Calculations on C on Al's site next to Si on Al's site in alpha-Al2O3 (R-3c) (charge +1, spin 1/2, about C3 symmetry, nucleus: Al with 6 O at 1.82 to 2.17 Å, 3.0 Å from the atom with the most spin, mean of 3 alike) with HSE06 (remark: the isotropic part lacks core polarization) yield an isotropic ²⁷Al hyperfine coupling a of 5.60 MHz and an axial ²⁷Al hyperfine coupling b (A∥ = a + 2b) of 1.16 MHz.

With HSE06, we obtain for a vacant N site complexed with S incorporated on the N sublattice in w-AlN (charge -1, spin 1/2, about C1 symmetry, nucleus: Al with 3 N at 1.93 to 1.95 Å, 2.91 Å from the atom with the most spin) (remark: the isotropic part lacks core polarization) an isotropic ²⁷Al hyperfine coupling a of 190 MHz and an axial ²⁷Al hyperfine coupling b (A∥ = a + 2b) of 14.6 MHz.